DFT results

[HSE06@PBE] Ba₂CaMoO₆ (No. 225): calculated minimum direct energy gap = 4.009 eV